First-principles data

| Formula | Space group | Theory | Random phase approximation (RPA) energy difference, α-NaFeO2-type minus given structure [meV/atom] | abs(ΔE_RPA) relative to the alpha-NaFeO2-type phase [meV/atom] |
|---|---|---|---|---|
| InSn2Sb (indium tin antimonide) | I-42d | the RPA on a second structure type (on r2SCAN's orbitals) | 22 | 22 |
| ZnBeSe2 (zinc beryllium selenide) | I-42d | the RPA on a second structure type (on r2SCAN's orbitals) | 466 | 466 |
| ordered In0.5Al0.5Bi | I-42d | the RPA on a second structure type (on r2SCAN's orbitals) | 118 | 118 |
| CuZnTe2 | I-42d | the RPA on a second structure type (on r2SCAN's orbitals) | 138 | 138 |